First-principles data

When Pca2₁ ZrO2 with 6.25% Sc on cation sites, compensated by vacancies on 1.56% of O sites ((001) thin film, in-plane biaxial strain -2%, one Zr30Sc2O63 quasirandom supercell, homogeneous ferroelectric switching with the path passing through the tetragonal polymorph) is calculated with DFT (LDA) (remark: the same calculation in r2SCAN+rVV10 missed its lab check; real films switch at far lower fields), the intrinsic E_c from the steepest slope of the path (forward) is 10.0 MV/cm and the intrinsic switching field from the maximum slope of the energy path, backward is 10.1 MV/cm. When polar orthorhombic HfO2 whose cation sites are 6.25% Y and 3.12% Ti, with 1.56% of the O sites vacant to compensate (cell relaxed to zero stress, single Hf29Y2TiO63 SQS, all units switched together via the tetragonal structure) is calculated with r²SCAN+rVV10 (remark: this method missed its lab check; the tetragonal structure is distorted; real films switch at far lower fields), the intrinsic E_c from the steepest slope of the path (forward) is 14.0 MV/cm and the intrinsic switching field from the maximum slope of the energy path, backward is 17.7 MV/cm. When polar orthorhombic HfO2 (space group 29) with a cation-site Ce fraction of 18.8% (σ = 0, one Hf26Ce6O64 SQS supercell, coherent polarization reversal with polar/spacer layer exchange) is calculated with r²SCAN+rVV10 (remark: this method missed its lab check; another path to the same state is lower; real films switch at far lower fields), the intrinsic E_c from the steepest slope of the path (forward) is 14.0 MV/cm and the intrinsic switching field from the maximum slope of the energy path, backward is 13.7 MV/cm. When wurtzite GaN doped with 4.17% Sc on the cation sites (zero external stress, single Ga46Sc2N48 SQS cell, concerted ferroelectric switching via layered hexagonal geometry) is calculated with r²SCAN+rVV10 (remark: this method missed its lab check; real films switch at far lower fields), the intrinsic E_c from the steepest slope of the path (forward) is 38.7 MV/cm and the intrinsic switching field from the maximum slope of the energy path, backward is 38.6 MV/cm. We ran DFT-PBEsol on Pca2₁ HfO2 with 3.12% Mg on cation sites, compensated by vacancies on 1.56% of O sites ((001) thin film, in-plane biaxial strain -3%, one Hf31MgO63 quasirandom supercell, homogeneous ferroelectric switching with the path passing through the tetragonal polymorph) (remark: the same calculation in r2SCAN+rVV10 missed its lab check; real films switch at far lower fields) and found that its intrinsic E_c from the steepest slope of the path (forward) is 16.7 MV/cm and its intrinsic switching field from the maximum slope of the energy path, backward is 14.9 MV/cm. We ran r²SCAN+rVV10 on wurtzite GaN doped with 41.7% Sc on the cation sites ((0001) film, +1% biaxial strain, Ga28Sc20N48 SQS cell, homogeneous polarization switching via the h-BN-like structure) (remark: this method missed its lab check; real films switch at far lower fields) and found that its intrinsic E_c from the steepest slope of the path (forward) is 17.8 MV/cm and its intrinsic switching field from the maximum slope of the energy path, backward is 17.8 MV/cm. We ran DFT (LDA) on ZrO2 (polar orthorhombic, No. 29) doped with La on 12.5% of cation sites and F on 6.25% of anion sites (fully relaxed, one Zr28La4O60F4 SQS, uniform shift-across (SA) switching path through Pbcm, O passing through the cation planes) (remark: the same calculation in r2SCAN+rVV10 missed its lab check; real films switch at far lower fields) and found that its intrinsic E_c from the steepest slope of the path (forward) is 15.6 MV/cm and its intrinsic switching field from the maximum slope of the energy path, backward is 13.5 MV/cm. We ran DFT-r2SCAN on vacancy-compensated, anion-doped Pca2₁ HfO2 with N on 3.12% of anion sites and 1.56% of O sites empty (unclamped Hf32O61N2 supercell, homogeneous polarization inversion that interconverts the polar and nonpolar layers) (remark: the same calculation in r2SCAN+rVV10 missed its lab check; another path to the same state is lower; real films switch at far lower fields) and found that its intrinsic E_c from the steepest slope of the path (forward) is 19.5 MV/cm and its intrinsic switching field from the maximum slope of the energy path, backward is 11.3 MV/cm.